Computed values

Task: estimate the HSE12 result for the (010) facet of CdHgZn2Te4 [Cm] (d_slab = 11.1 Å).
Answer: ionization energy 5.80 eV

Q: What does DFT-PBEsol give for the (010) facet of calcium magnesium tungstate (Ca2MgWO6) [P21/c] (d_slab = 11.1 Å)?
A: The ionization energy is 5.68 eV.